Computed values

ZnO (zinc oxide), Li–Cu complex (Li<sub>Zn</sub>–Cu<sub>Zn</sub>), charge 0, spin 1, about Cs symmetry, nucleus: Cu with 4 O at 1.85 to 1.92 Å, part of the defect and with the most spin; r²SCAN on HSE06 geometries; net spin on the atom (in its Voronoi cell) 0.902 electrons